Calculated properties

1. Ca2TeSe2 in I4/mmm: PBE0 photon energy at which the absorption coefficient reaches 10 μm⁻¹ 3.003 eV, reflectivity at 589 nm 23.55 %, n(589 nm) 2.885, extinction coefficient at 589 nm 0.000, n(193 nm) 1.866, extinction coefficient at 193 nm 1.504
2. Ga5N3As2 in C2: GGA-PBEsol photon energy at which the absorption coefficient reaches 10 μm⁻¹ 2.126 eV, reflectivity at 589 nm 34.76 %, n(589 nm) 3.819, extinction coefficient at 589 nm 0.435, n(193 nm) 2.057, extinction coefficient at 193 nm 2.390
3. orthorhombic ScB3N4 in #38, Ima2 order: HSE photon energy at which the absorption coefficient reaches 10 μm⁻¹ 4.032 eV, reflectivity at 589 nm 18.74 %, n(589 nm) 2.445, extinction coefficient at 589 nm 0.408, n(193 nm) 2.475
4. monoclinic HgMoO4 in #13: rMGGAC photon energy at which the absorption coefficient reaches 10 μm⁻¹ 3.080 eV, reflectivity at 589 nm 21.14 %, n(589 nm) 2.702, extinction coefficient at 589 nm 0.000, n(193 nm) 1.705, extinction coefficient at 193 nm 1.159
5. cubic LiBa4Bi3O12 in #229: r²SCAN photon energy at which the absorption coefficient reaches 10 μm⁻¹ 2.706 eV, reflectivity at 589 nm 17.06 %, n(589 nm) 2.370, extinction coefficient at 589 nm 0.270, n(193 nm) 2.186, extinction coefficient at 193 nm 0.831
6. monoclinic Hf2TeSH2Br2 in #6: MGGAC photon energy at which the absorption coefficient reaches 10 μm⁻¹ 2.485 eV, reflectivity at 589 nm 24.88 %, n(589 nm) 2.990, extinction coefficient at 589 nm 0.009, n(193 nm) 2.027, extinction coefficient at 193 nm 1.564
7. orthorhombic ZrSeTe in #24, +0.5% uniaxial strain along [010]: evGW0@r²SCAN photon energy at which the absorption coefficient reaches 10 μm⁻¹ 2.835 eV, reflectivity at 589 nm 21.64 %, n(589 nm) 2.740, extinction coefficient at 589 nm 0.000, n(193 nm) 1.462, extinction coefficient at 193 nm 1.522
8. orthorhombic PbS in #63, at 6 GPa: rev-vdW-DF2 photon energy at which the absorption coefficient reaches 10 μm⁻¹ 1.582 eV, reflectivity at 589 nm 49.79 %, n(589 nm) 5.261, n(193 nm) 1.031, extinction coefficient at 193 nm 2.139; vs experiment: PbS (Fm-3m) at ambient pressure: refractive index 3.91 (average index, visible light)
9. tetragonal AlHf2NbO8 in #119: HSE photon energy at which the absorption coefficient reaches 10 μm⁻¹ 5.677 eV, reflectivity at 589 nm 10.97 %, n(589 nm) 1.990, extinction coefficient at 589 nm 0.000, n(193 nm) 2.525, extinction coefficient at 193 nm 0.373
10. tetragonal Li2YLuS4 in #119: r²SCAN photon energy at which the absorption coefficient reaches 10 μm⁻¹ 3.432 eV, reflectivity at 589 nm 19.49 %, n(589 nm) 2.581, extinction coefficient at 589 nm 0.000, n(193 nm) 2.136, extinction coefficient at 193 nm 1.373
11. monoclinic NaHg2InS4 in #8: GGA-PBEsol photon energy at which the absorption coefficient reaches 10 μm⁻¹ 1.917 eV, reflectivity at 589 nm 23.28 %, n(589 nm) 2.743, extinction coefficient at 589 nm 0.539, n(193 nm) 2.153, extinction coefficient at 193 nm 1.560
12. cubic Na3SF in #221: GGA-PBEsol photon energy at which the absorption coefficient reaches 10 μm⁻¹ 3.405 eV, reflectivity at 589 nm 11.96 %, n(589 nm) 2.058, extinction coefficient at 589 nm 0.000, n(193 nm) 1.881, extinction coefficient at 193 nm 1.673